First-principles data

Crystal, Case, Theory, Remark, "Infrared intensity (per cell, field normal to the surface) [km/mol]"
Q³ α-cristobalite SiO2(101) surface (4.9 SiOH nm⁻²), "band of the Mo-O stretch of OH bonded to Mo (one mode per cell) at the reacting site before the step O-MoCl3(OH)* + H2O → O-MoCl2(OH)2* + HCl (earlier: MoCl5 binds at O-H and loses Cl as HCl, then H2O replaces the grafted group's Cl with OH, releasing HCl), 1.6 nm² cell", r²SCAN+rVV10, "not checked against measurements; less sure, as it couples to atoms that were held", 2.0